Computed values

Compound & Symmetry & System & Functional & IP [eV] & lab value \\
\hline
MnGe2F6 & C2/c & (001) surface, ending in F over GeF2, from the bulk band edges & r²SCAN+U & 6.54 & - \\
SrCaYBiO$_{6}$(001) surface & P$\bar{1}$, No. 2 & SrCaO$_{2}$ termination above O, from the bulk band edges & DFT-r2SCAN & 5.01 & - \\
MnSiO$_{3}$(110) surface & Pbcn, No. 60 & O termination above Mn, from the bulk band edges & DFT-HSE06 & 6.91 & - \\
CuInS$_{2}$(110) surface & Pna2$_{1}$, No. 33 & CuS termination above S, from the bulk band edges & DFT-HSE06 & 6.14 & CuInS2 (I-42d): ionisation energy 5.05 eV \\
MgCd3Se4 & P-43m & (210) surface, ending in half a plane of Cd over half a plane of Se, Mg (out of MgCd) and 2 Se, from the bulk band edges & DFT-HSE06 & 6.12 & - \\
Ag$_{2}$AlBSe$_{4}$(110) surface & I$\bar{4}$, No. 82 & Se termination above AgB, from the bulk band edges & DFT-HSE06 & 6.13 & - \\
BaPd$_{2}$Se$_{4}$(010) surface & P2$_{1}$/m, No. 11 & half a layer of PdSe$_{2}$ termination above BaPdSe$_{2}$, from the bulk band edges & DFT-HSE06 & 5.65 & - \\
SrCoRuO$_{6}$(10$\bar{1}$1) surface & P312, No. 149 & half a layer of O termination above Co, from the bulk band edges & DFT-HSE06 & 6.27 & - \\
Mg$_{3}$WO$_{6}$(11$\bar{2}$0) surface & R$\bar{3}$, No. 148 & O termination above 2 Mg, from the bulk band edges & DFT-r2SCAN & 6.57 & - \\
InGeTaS$_{5}$(101) surface & P$\bar{1}$, No. 2 & 3 S termination above InS$_{2}$, from the bulk band edges & DFT-r2SCAN & 5.88 & - \\
Ag$_{5}$(PO$_{4}$)Te(001) surface & P4/nmm, No. 129 & Te termination above 4 Ag, from the bulk band edges & DFT-HSE06 & 5.55 & - \\
cubic perovskite CsHgF$_{3}$(100) surface & Pm$\bar{3}$m, No. 221 & CsF termination above HgF$_{2}$, from the bulk band edges & DFT-r2SCAN & 5.24 & - \\
Hf$_{2}$NiRuSb$_{2}$(001) surface & I$\bar{4}$2d, No. 122 & Ru (out of NiRu) termination above Hf$_{2}$Sb$_{2}$, from the bulk band edges & DFT-HSE06 & 4.18 & - \\
Cd(NH$_{3}$)$_{2}$B$_{6}$O$_{10}$N$_{2}$H$_{6}$(010) surface & Fdd2, No. 43 & H termination above N, from the bulk band edges & r²SCAN+rVV10 & 6.36 & - \\
Zn2SnGeN4 & I-4 & (001) surface, ending in Sn (out of ZnSn) over 2 N, from the bulk band edges & DFT-HSE06 & 5.79 & - \\
Zr2N2Se & P63/mmc & (10-12) surface, ending in Zr over N, from the bulk band edges & DFT-r2SCAN & 4.08 & - \\
AgRh(SO4)2 & C2/m & (001) surface, ending in half a plane of Ag over O, from the bulk band edges & DFT-HSE06 & 6.58 & - \\
InSiS$_{3}$(2$\bar{1}$$\bar{1}$5) surface & P$\bar{3}$1m, No. 162 & S (out of In$_{2}$S$_{6}$) termination above 3 S (out of In$_{2}$S$_{6}$), Si, In$_{2}$S$_{3}$ (out of In$_{2}$S$_{6}$), Si, Si, In$_{2}$S$_{5}$ (out of In$_{2}$S$_{6}$) and Si, from the bulk band edges & r²SCAN+rVV10 & 6.93 & - \\
RuOF$_{2}$(001) surface & Immm, No. 71 & F termination above RuO, from the bulk band edges & DFT-HSE06 & 7.90 & - \\
Sc$_{2}$SeS$_{2}$(010) surface & Immm, No. 71 & Sc$_{2}$SeS$_{2}$ termination above Sc$_{2}$SeS$_{2}$, from the bulk band edges & DFT-HSE06 & 6.22 & - \\
Sn$_{2}$TeSe$_{6}$(10$\bar{1}$) surface & C2/m, No. 12 & half a layer of Se termination above half a layer of Se, Sn, Se and Sn, from the bulk band edges & DFT-HSE06 & 5.97 & - \\
ScGa(BO$_{3}$)$_{2}$(01$\bar{1}$2) surface & R$\bar{3}$, No. 148 & BO termination above 2 O, from the bulk band edges & DFT-r2SCAN & 8.49 & - \\
Y$_{2}$Be$_{2}$GeO$_{7}$(100) surface & P$\bar{4}$2$_{1}$m, No. 113 & O termination above Y, from the bulk band edges & DFT-HSE06 & 7.23 & - \\
MgP$_{4}$(001) surface & P2$_{1}$/c, No. 14 & half a layer of Mg termination above P, from the bulk band edges & DFT-r2SCAN & 4.73 & - \\